Simulation summary

Calculations on HfTaNbTe₆ (Cm) with rev-vdW-DF2 yield a volume of 27.4 Å^3/atom.
Calculations on Mn₂Pt₉Sn (P4/mmm) with r²SCAN+rVV10 yield a density of electronic states g(E) within roughly 0.4 eV on either side of the Fermi level of 0.646 states/eV per atom, a spin polarization around the Fermi energy of 18.95 % and a maximum atom-resolved spin moment of 4.145 μB.
With HSE06, we obtain for SrBe2PAs (I4mm) a theoretical largest energy gap near the Fermi level of 1.270 eV and a theoretical HOMO-LUMO energy gap ΔE_HL of 1.270 eV.
With HISS, we obtain for FrRbMnF₆ (110) (F-43m) (6.3 Å film) an E_vac − E_VBM of 10.21 eV.
Calculations on U₂CrN₃ (010) (Immm) (7.4 Å film) with TM (remark: doubtful) yield a total magnetic moment per atom of 0.64 μB/atom.
Calculations on Hf₅S₃Se₇ (P3m1) with GW (G0W0@r²SCAN) yield a theoretical largest energy gap near the Fermi level of 1.096 eV and a theoretical HOMO-LUMO energy gap ΔE_HL of 1.096 eV.
With PET-MAD-S 1.6 (machine-learned potential), we obtain for Hf₂CSe MAX phase a frequency of the lowest Γ-point optical mode (negative values denote imaginary frequencies) of 70.06 cm⁻¹.
Calculations on Hf replacing Sc (Hf_Sc) in LaLuSc₂O₆ (Imm2) (1 in 6) with HSE06 yield a theoretical largest energy gap near the Fermi level of 5.350 eV and a theoretical HOMO-LUMO energy gap ΔE_HL of 0.000 eV.
With PBEsol, we obtain for a neutral P monovacancy (V_P) (site 4 of 4) in GaAl₅P₄As₂ (P3m1) (36-atom cell, from the pure elements) a defect formation energy of 4.00 eV.
With HISS, we obtain for MnCr2O8 (P-3) an effective mass of electrons of 3.71 m₀.
Calculations on OsRuFe₂P₄ (Pm) with r²SCAN+rVV10 (remark: doubtful: it includes the strain energy of another functional's geometry) yield a ΔH_f of -0.44 eV/atom.
With r²SCAN, we obtain for Mg2HfTiN4 (P2/m) a volume of 10.5 Å^3/atom.